We ran r2SCAN meta-GGA on Ru in Fm-3m (in tension along [210], other stresses relaxed) (remark: not checked against measurements; in r2SCAN an instability sets in before the peak) and found that its engineering tensile strain at the peak stress is 16.1 %.
We ran r2SCAN meta-GGA on disilicon dinitride oxide in #36 (sinoite, cell setting a > b > c, stretched along [100] with the remaining stresses relaxed) (remark: not checked against measurements; in r2SCAN an instability sets in before the peak) and found that its engineering tensile strain at the peak stress is 32.5 %.